Computed values

With DFT (LDA), we obtain for the YAlO3 (11-20) surface [R-3c, no. 167] (10.5 Å film) a computed minimum vertical band gap of 4.084 eV.